Calculated properties

## Ir₃Zr₂Si (R-3m, #166)
r2SCAN results
absolute value of eQV_zz/h at the iridium nucleus: 289 MHz
maximum iridium nuclear quadrupole resonance (NQR) frequency: 150 MHz

## MgPt2Au (I4/mmm)
r2SCAN results
principal component of the electric field gradient at the gold site: -14.3 ×10²¹ V/m²
gold electric field gradient (EFG) asymmetry parameter: 0.00
absolute value of eQV_zz/h at the gold nucleus: 189 MHz
maximum gold nuclear quadrupole resonance (NQR) frequency: 94.6 MHz